## (111) face of bare aluminum, ordered monolayer of the phosphonic acid C8H19O3P (R-PO(OH)2 → RPO3* + H2, R = octyl)
BEEF-vdW on rev-vdW-DF2 geometries results
remark: this kind of calculation missed its lab check; at one density or more, the molecules pull a cation off the surface, and may etch it
coverage Γ of lowest E per molecule (tested at 3.63, 4.15 and 4.84): 4.84 molecules/nm²

## rutile TiO2 (P42/mnm), Re on Ti's site
DFT-HSE06 results
emission FWHM at 300 K for hole capture in charge state +2: 0.70 eV

## the gas-phase protolysis GeCl4 + (CH3)3CNH2 → GeCl3NHC(CH3)3 + HCl
transition-state theory with Eckart tunneling on r2SCAN-D4//ωB97X-D3(BJ) results
remark: the same calculation in ωB97M-V missed its lab check on rates
log10 rate constant (cm3 molecule-1 s-1, 100 °C, high-P limit): -20.5
log10 rate constant (cm3 molecule-1 s-1, 200 °C, high-P limit): -19.4
log10 rate constant (cm3 molecule-1 s-1, 300 °C, high-P limit): -18.7
log10 rate constant (cm3 molecule-1 s-1, 400 °C, high-P limit): -18.2

## β-Si3N4(0001) with 6.0 NH2 and 6.0 NH per nm², band of the Si-N stretch of NH2 bonded to Si (one mode per cell) at the reacting site before the step N-Hf(NH2)(NMe2)2* + NH3 → N-Hf(NH2)2(NMe2)* + HNMe2 (earlier: Hf(NMe2)4 binds at N-H and loses NMe2 as HNMe2, then NH3 replaces the grafted group's NMe2 with NH2, releasing HNMe2), 1.5 nm² cell
DFT-PBEsol results
remark: not checked against measurements; rough, from few k-points
I_IR per cell (in-plane, x + y): 140 km/mol

## ordered Ga0.75Al0.25P (P-43m), B_i, chemically ordered alloy, elemental reservoirs (Δμ_i = 0 for all species)
DFT-HSE06 results
remark: a lower state may be missing; not checked against measurements
formation energy ΔE_f with the Fermi level at the center of the bandgap: 4.08 eV
favored charge state for the Fermi level at the gap center: 1 e
formation energy E_f of the defect with charge +3 for a Fermi level at the top of the valence band: 2.53 eV
formation energy E_f of the defect with charge +1 for a Fermi level at the top of the valence band: 2.94 eV
formation energy E_f of the defect with charge -1 for a Fermi level at the top of the valence band: 6.07 eV

## low-cristobalite SiO2(101) with 4.9 single silanol groups per square nanometre, reaction O-Ta(NMe2)4* + OH → O-Ta(NMe2)3(OH)* + NMe2 (ligand's substitution by a radical; following O-H* + Ta(NMe2)5 → O-Ta(NMe2)4* + HNMe2; the grafted Ta is bonded to one O of the surface), 1.63 nm² surface cell
r2SCAN+rVV10 results
remark: the saddle may be that of another motion
ZPE correction to the apparent activation barrier, measured from the separated reactants: 0.07 eV

## a Ga dangling bond (backed by two Sb and one O) near the interface of Al2O3 on Ga-terminated GaSb(001), 0.2 Å into the GaSb from interface 1, the upper cation-terminated (001) face of GaSb against Al2O3, total charge 0, reaction: Ga• + H2O → Ga-OH + H
LC-ωPBE results
remark: one path at one site in one model; the released atom ends up bonded, not free; more than one step, with one saddle converged; the reactants have a lower arrangement; not checked against measurements
E_TS − E_IS: 0.41 eV

## a shorted capacitor of polar (Pca21) HfO2 (111) between Co(0001) electrodes, 6 cation planes thick, hcp Co strained to fit the film, abrupt single-domain model, polarization counted from cubic fluorite
r2SCAN+rVV10 results
remark: not checked against measurements
average out-of-plane polar displacement of cations relative to anions in the bulk: 0.17 Å

## 4H-SiC(000-1), with one H on each top C atom, adsorbed atomic O, coverage 1.02 per nm²
r2SCAN on r2SCAN+rVV10 geometries results
remark: at best metastable, as a reacted form is lower; a bond of the surface opens
vacuum level (VL) shift due to the adsorbate, referenced to the adsorbate-free surface: 0.31 eV

## Mg replacing Ga near the interface of an amorphous HfO2 layer on amorphous InGaZnO4, within non-crystalline InGaZnO4, 3.1 Å from interface no. 1
HISS results
remark: one site in one model; shallow levels aren't counted; includes a wider rearrangement of the stack
lowest-formation-energy charge state with the Fermi level at the valence band edge of amorphous InGaZnO4: 1 e
stable charge state with the Fermi level at the conduction band minimum of a-InGaZnO4: -1 e

## amorphous indium gallium oxide with an atomic In:Ga ratio of 1:5, O atom (bonded to 2 In and 2 Ga; 2.95 Å from the defect) at interstitial H (charge +1; as a hydroxyl; nearest metals Ga at 2.4 Å, Ga at 2.6 Å, Ga at 2.7 Å, In at 2.8 Å and In at 2.9 Å)
DFT-r2SCAN results
remark: not checked against measurements; a learned potential made the glass; without the cell's charged background, about 0.2 eV higher per unit of positive charge; with the core hole its sign may differ
O 1s binding energy shift without final-state effects, relative to the O average in the defect-free film: 0.53 eV
initial-state chemical shift of the O 1s XPS binding energy from the same atom's defect-free value: -0.11 eV

## a-In–Ga–Zn–O with cation ratio In:Ga:Zn = 4:2:3, Zn atom (bonded to 4 O; 3.42 Å from the defect) at an O vacancy with one H 2.2 Å away (charge -1; as H on metal; the missing O was bonded to 2 In and 2 Ga; the metals nearest to the vacant site are In at 1.5 Å, Zn at 1.7 Å, In at 2.3 Å, Ga at 2.8 Å and Ga at 3.7 Å)
DFT-r2SCAN results
remark: such values missed their lab check; a learned potential made the glass; metals trap two of the electrons, and in HSE06 such forms are almost never as stable as charge +1
⁶⁷Zn NQCC (C_Q): -25.2 MHz
quadrupolar asymmetry parameter η_Q: 0.28

## Al7BN8 (Cm), Ni on Al's site, an ordered alloy, on the 4b site with 4 N neighbours at a mean 1.90 Å
DFT-HSE06 results
d_NN(Ni–N) at q = +3: 1.81 Å
off-center displacement of Ni (charge state +3): 0.16 Å
d_NN(Ni–N) at q = +2: 1.87 Å
off-center displacement of Ni (charge state +2): 0.21 Å
d_NN(Ni–N) at q = 0: 1.88 Å
off-center displacement of Ni (charge state 0): 0.01 Å

## amorphous In-Zn oxide (In:Zn = 5:1), O atom (bonded to 3 In; 3.16 Å from the defect) at interstitial H (charge +1; as a hydroxyl; nearest metals In at 2.6 Å, In at 2.8 Å, In at 2.9 Å, In at 2.9 Å and In at 3.1 Å)
DFT-r2SCAN results
remark: such values missed their lab check; a learned potential made the glass
¹⁷O quadrupolar coupling constant C_Q: 5.35 MHz
quadrupolar asymmetry parameter η_Q: 0.18

## Ge(OH)3-OSiH3 + HF2⁻ reaction (aqueous, Ge-O cleavage, SiGe oxide cluster model), 1 explicit waters beyond the reactants, c(etchant) = 1 mol/L, associative
ωB97M-V/C-PCM//B3LYP-D4 results
remark: this method missed its lab check; with so few waters the separated reactants lie too high, so the etchant seems too reactive
complexation free energy at 25 °C (reactant complex minus separated reactants): 6.2 kJ/mol
G(TS1) − G(separated reactants) for Ge–F formation at 25 °C: 10.2 kJ/mol
G_rel of the intermediate (adduct, 25 °C, separated reactants as reference): -0.8 kJ/mol
Gibbs free energy of TS2 (Ge–O bond cleavage with H transfer) relative to the separated reactants at 25 °C: 18.9 kJ/mol
relative Gibbs energy of the post-reaction complex (25 °C, separated reactants as zero): -10.7 kJ/mol

## diamond cubic Si (Fd-3m), Au on Si's site next to Se on Si's site, charge 0, spin 1/2, about Cs symmetry, nucleus: Si with 4 Si at 2.32 to 2.36 Å, 3.84 Å from the atom with the most spin, mean of 2 alike
DD-PBE0 on HSE06 geometries results
remark: sensitive to the k-mesh
Voronoi spin population of the atom: 0.019 electrons

## Si2H6* → 2 SiH3* on Si-terminated NbSi2(10-12) with 7.8 CH3O/nm² preadsorbed, surface cell area 1.53 nm²
harmonic transition-state theory on r2SCAN+rVV10//rev-vdW-DF2 results
remark: the same calculation in rev-vdW-DF2 missed its lab check on clean surfaces' barriers; the surface itself rearranges; the barrier may be too low, as DFT didn't follow the whole path
log10 of the reactive sticking coefficient at 300 °C, neglecting site blocking by the layer: -28.0

## monoclinic ZrO2, Ga_Zr–Nb_Zr complex, charge +1, spin 1/2, about C1 symmetry, nucleus: O with 1 Ga at 1.91 Å and 2 Zr at 2.04 to 2.15 Å, 2.74 Å from the atom with the most spin
DFT-HSE06 results
remark: a lower, rearranged state exists
¹⁷O A_iso: -3.94 MHz
anisotropic ¹⁷O hyperfine coupling constant b (A∥ = a + 2b): -3.95 MHz
¹⁷O C_Q: -2.48 MHz
electric field gradient asymmetry parameter: 0.19
Voronoi spin population of the atom: 0.020 electrons
site-projected net spin of s character (PAW sphere): 0.001 electrons

## interstitial Na in amorphous Ru50Ti50, initial guess: largest voids, structure relaxed, mean across sites
PBEsol on r2SCAN geometries results
remark: the same calculation in r2SCAN missed its lab check; a learned potential made the glass; single hops understate the barrier to diffusion
lowest barrier for a single hop: 0.76 eV

## reaction of Al(CH3)ClI with HI to form AlClI2 and CH4 in the gas phase
transition-state theory with Eckart tunneling on CCSD(T)//ωB97X-D3(BJ) results
remark: the same calculation in ωB97M-V missed its lab check on rates; its basis overbinds saddles with such heavy atoms, so the barrier is probably too low
log10 rate constant (cm3 molecule-1 s-1, 100 °C, high-P limit): -17.9
log10 rate constant (cm3 molecule-1 s-1, 200 °C, high-P limit): -17.1
log10 rate constant (cm3 molecule-1 s-1, 300 °C, high-P limit): -16.5
log10 rate constant (cm3 molecule-1 s-1, 400 °C, high-P limit): -16.1

## zinc blende GaN with Sr on 25% of the cation sites and Ti on 25% of the cation sites, stress-free, one quasi-random Ga24Sr12Ti12N48 cell
r2SCAN+rVV10 results
V/N_cation: 27.20 Å3

## Mo (Im-3m), decohesion at a (100) layer of zirconium atoms substituting for molybdenum, Zr coverage 2.52 atoms nm⁻² or 1 per 4 primitive 1×1 cells, no net cell charge, cleavage through a 1.58 Å interlayer gap
DFT-r2SCAN results
remark: this method missed its lab check; r2SCAN probably overstates the clean faces' magnetism
change in relaxed ideal work of fracture per Zr atom (energy at the new surface minus that in the bulk, negative if embrittling): -1.13 eV
relaxed (W_sep − W_sep,pure)/W_sep,pure: -6.7 %

## amorphous In-Ga-Zn oxide (In:Ga:Zn = 1:3:6), O atom (bonded to 1 Ga and 3 Zn; 3.12 Å from the defect) at an O vacancy holding two H (charge +2; as one H on metal and a hydroxyl; the missing O was bonded to 4 Zn; nearest metals Zn at 1.8 Å, Zn at 2.1 Å, Zn at 2.7 Å, Zn at 2.9 Å and Ga at 3.5 Å)
DFT-r2SCAN results
remark: not checked against measurements; a learned potential made the glass; without the cell's charged background, about 0.2 eV higher per unit of positive charge; with the core hole its sign may differ
O 1s binding energy shift without final-state effects, relative to the O average in the defect-free film: 0.46 eV
initial-state chemical shift of the O 1s XPS binding energy from the same atom's defect-free value: 0.06 eV

## near-interface hydrogen interstitial in a-Al2O3/bixbyite-In2O3(001), depth of 0.6 Å in amorphous Al2O3 from interface 2, 1 O neighbor(s) in charge state +1, 2 Al neighbor(s) in charge state -1
DFT-r2SCAN results
remark: one site in one model; its depth differs with its charge; the same calculation in HSE06 missed its lab check
defect effective U parameter centered on charge state 0: -3.35 eV

## (0001) surface of LaF3, ligand transfer F* + Al(CH3)3 → CH3* + AlF(CH3)2, which hands CH3 to a top La atom (originally bonded to 9 F; already with 1 CH3 in place of as many F), 1.33 nm² surface cell
HSE06-D3(BJ)//r2SCAN+rVV10 results
remark: not checked against measurements; the ligand ends on another atom
energy of reaction between the separated reactants and the separated products: 0.80 eV
desorption energy (E_des) of the gas-phase product: 1.10 eV

## Ge(100)-(2×1) surface with one OH and one H per dimer (all OH on the same side of the dimer row), etch step (*Ge)2(*GeH)Ge(OH) + HF(g) + HF(g) → (*Ge)(*GeH)GeF(OH) + *GeH + HF(g) (HF breaking the Ge-Ge back bond, with a second HF as the proton's relay), at the Ge whose 2.44 Å bond ruptures, initially bound to O at 1.80 Å and to Ge at 2.44, 2.45 and 2.52 Å, lateral cell area 1.28 nm²
transition-state theory on RPBE//r2SCAN+rVV10 results
remark: r2SCAN+rVV10 missed its lab check on barriers; the relay never takes the proton
log10 of the forward rate constant (s⁻¹) at 25 °C, starting from the adsorbed reactant: -17.8
log10 of the forward rate constant (s⁻¹) at 250 °C, starting from the adsorbed reactant: -4.2
log10 of the forward rate constant (s⁻¹) at 600 °C, starting from the adsorbed reactant: 3.1

## an O vacancy holding two H in amorphous Ga-Zn oxide (Ga:Zn = 1:1)
DFT-r2SCAN results
remark: a learned potential made the glass; not checked against measurements
RMS deviation from the site average of the lowest one-jump barrier in charge state 0, from two M–H to one M–H and one OH (M = metal): 0.08 eV

## bare monoclinic HfO2(-111), surface O atom (bonded to 3 Hf, and to Sn of the adsorbate; 0.4 Å below the adsorbate-free surface's top heavy atom) beside intact adsorbed Sn(NMe2)4, coverage 0.76 per nm²
r2SCAN on r2SCAN+rVV10 geometries results
Bader effective charge of oxygen in the ground state: -1.37 e
Bader charge on O in the core-hole state, including the charge of the hole: -0.84 e

## interstitial O near the interface of monoclinic HfO2(001) on amorphous SiO2, 2.1 Å into the monoclinic HfO2 from interface 1, bonded to 1 O at charge +2, bonded to 1 Hf + 2 Si at charge -2
DFT-HSE06 results
remark: one site in one model; its depth differs with its charge; this method missed its lab check
A_iso(17O) of the atom with the highest spin population, q = +1: -45.5 MHz

## Eu-doped m-ZrO2 (P21/c), 6.25 cat% Eu, with 1.56% compensating O vacancies, stress-free, Zr30Eu2O63 SQS supercell, one configuration
DFT-r2SCAN results
remark: not checked against measurements; 4f levels left out
computed band gap (counting any defect levels): 4.15 eV

## amorphous indium zinc oxide with an atomic In:Zn ratio of 1:2, In atom (bonded to 6 O; 3.34 Å from the defect) at an O vacancy with two H 4.1 and 4.2 Å away (charge 0; as two H on metals; the missing O was bonded to 4 In; the metals nearest to the vacant site are In at 2.3 Å, In at 2.6 Å, In at 2.6 Å, In at 2.8 Å and Zn at 3.0 Å)
DFT-r2SCAN results
remark: such values missed their lab check, which had only other elements; a learned potential made the glass; the sign means little, as η is near 1
C_Q(¹¹⁵In): 200 MHz
quadrupolar asymmetry parameter η_Q: 0.91

## the gas-phase ion-pair formation e⁻ + BCpMe2 → BCpMe⁺ + CH3⁻ + e⁻
CCSD(T)//ωB97X-D3(BJ) results
remark: not checked against measurements
thermochemical threshold at 0 K: 8.58 eV